First-principles data

At the r²SCAN level, interstitial-type O defect near the boundary of non-crystalline Al2O3 on non-crystalline SiO2 (2.0 Å into the amorphous Al2O3 from interface 1, bonded to 1 Al + 1 O at charge +1, bonded to 3 Al at charge -2) (remark: one site in one model; a metastable level in HSE06; the glass itself may hold the carrier; includes a wider rearrangement of the stack; not converged with the cell's size; its depth differs with its charge; the same calculation in HSE06 missed its lab check) shows a Fermi level above the amorphous Al2O3 VBM at which charge states 0 and -1 have equal formation energy of 0.50 eV and a Fermi level above the amorphous Al2O3 VBM at which charge states -1 and -2 have equal formation energy of 0.78 eV.